Computed values

TiO₂(110) (brookite structure) covered by Tl(0001); r2SCAN+rVV10 (remark: this method failed a lab check: a work of adhesion's change between two substrates); ideal work of separation (W_sep): 0.610 J m-2; adhesion work (no more than twice the surface energy of the metal): 0.612 J m-2; Young–Dupré contact angle: 72.2 °
Fddd TiSi2(010) on Cmc21 Si2N2O(010); r2SCAN+rVV10 (remark: this method failed a lab check: work of separation); separation work: 2.23 J m-2
TbZn(100)/TiC(100); r2SCAN+rVV10; separation work: 2.65 J m-2; minimum distance across the interface d_min: 2.47 angstrom; contact potential difference Φ(film) − Φ(substrate): -1.34 eV
P63cm YInO3(10-10) on F-43m InAs(100); r2SCAN+rVV10; separation work: 1.23 J m-2; minimum distance across the interface d_min: 2.12 angstrom; interface dipole potential step ΔV: -1.04 eV